LDA predicts that orthorhombic Ti3NiPd2Ge2Si (Amm2) has a DOS within ~0.2 eV of E_F of 0.582 states/eV per atom.